We ran derived from VASP (r2SCAN) and from the RPA on formation and cohesion (on r2SCAN's orbitals) on Sc₄PdZn₃ [Im3̄m, cubic] and found that its absolute difference between the RPA and DFT formation energies is 0.028 eV/atom. When Sc₂O₃ [R3̄c, rhombohedral] is calculated with derived from our DFT code (r2SCAN) and from the RPA on formation and cohesion (on r2SCAN's orbitals), the absolute difference between the RPA and DFT formation energies is 0.02 eV/atom. We ran derived from our DFT code (r2SCAN) and from the RPA on formation and cohesion (on r2SCAN's orbitals) on Ir₃Zn₂Si [P3̄m1, trigonal] and found that its absolute difference between the RPA and DFT formation energies is 0.03 eV/atom. When Hf₂ZrN₄ [I4̄2d, tetragonal] is calculated with derived from our DFT code (r2SCAN) and from the RPA on formation and cohesion (on r2SCAN's orbitals), the absolute difference between the RPA and DFT formation energies is 0.113 eV/atom. When Zr₃Co₂Zn [P4/mmm, tetragonal] is calculated with derived from VASP (r2SCAN) and from the RPA on formation and cohesion (on r2SCAN's orbitals), the absolute difference between the RPA and DFT formation energies is 0.092 eV/atom. When YRu2B2 [Fddd] is calculated with derived from VASP (r2SCAN) and from the RPA on formation and cohesion (on r2SCAN's orbitals), the absolute difference between the RPA and DFT formation energies is 0.09 eV/atom. When La5Sb4S [R-3m] is calculated with derived from our DFT code (r2SCAN) and from the RPA on formation and cohesion (on r2SCAN's orbitals), the absolute difference between the RPA and DFT formation energies is 0.143 eV/atom. We ran derived from VASP (r2SCAN) and from the RPA on formation and cohesion (on r2SCAN's orbitals) on CsCl-type CaHg [Pm3̄m, cubic] and found that its absolute difference between the RPA and DFT formation energies is 0.069 eV/atom. We ran derived from our DFT code (r2SCAN) and from the RPA on formation and cohesion (on r2SCAN's orbitals) on GeTe₃ [Pmm2, orthorhombic] and found that its absolute difference between the RPA and DFT formation energies is 0.04 eV/atom. We ran derived from VASP (r2SCAN) and from the RPA on formation and cohesion (on r2SCAN's orbitals) on Hf₂Al₃ [Fdd2, orthorhombic] and found that its absolute difference between the RPA and DFT formation energies is 0.074 eV/atom. When Mg₃MoN₄ [Pmn2₁, orthorhombic] is calculated with derived from our DFT code (r2SCAN) and from the RPA on formation and cohesion (on r2SCAN's orbitals), the absolute difference between the RPA and DFT formation energies is 0.14 eV/atom. When Ti₄C₃N [R3̄m, rhombohedral] is calculated with derived from our DFT code (r2SCAN) and from the RPA on formation and cohesion (on r2SCAN's orbitals), the absolute difference between the RPA and DFT formation energies is 0.089 eV/atom.